fcc iridium by AM05 -> calculated electronic band gap 0.0 eV; vs experiment: band gap 0 eV (fcc, a metal, no gap)
Y$_2$ScIn$_2$N$_5$ in Immm, orthorhombic by mBJ -> calculated electronic band gap 2.1 eV
InGaAlAs$_3$ in Imm2, orthorhombic by PBE+rVV10L -> calculated electronic band gap 0.5 eV
Zr$_2$IrAuSn$_2$ in R3m, rhombohedral by HSE -> calculated electronic band gap 1.6 eV
(1 0 0)-oriented W$_2$Mo$_5$ surface in C2/m, monoclinic, 4.7 Å thick layer by DFT-LDA -> calculated electronic band gap 0.0 eV
(1 1 0)-oriented 3C-silicon carbide surface in F$\bar{4}$3m, cubic, H-terminated 7.7 Å slab by DFT-LDA -> calculated electronic band gap 2.0 eV; vs experiment: bulk SiC (3C, F-43m): band gap 2.36 eV (approximate)
BiSbSeTe2 in R3m, sheet, 3 layers by HSE06@PBE -> calculated electronic band gap 0.5 eV
(11$\bar{2}$0)-oriented La$_2$WO$_6$ surface in R$\bar{3}$, rhombohedral, 6.4 Å thick layer by HSE06@PBE -> calculated electronic band gap 4.9 eV
(0 1 0)-oriented β-sodium aluminate surface, 7.1 Å thick layer by AM05 -> calculated electronic band gap 3.1 eV
4H-Ge in P63/mmc, (10-10) surface, 10.4 Å film, hydrogen-capped by DFT-LDA -> calculated electronic band gap 0.7 eV
(0 0 1)-oriented alpha-molybdenum disilicide surface, 15.6 Å thick layer by DFT-LDA -> calculated electronic band gap 0.0 eV
(11$\bar{2}$0)-oriented zinc tin nitride surface in P$\bar{6}$m2, hexagonal, 5.4 Å thick layer by PBE+D3 -> calculated electronic band gap 0.0 eV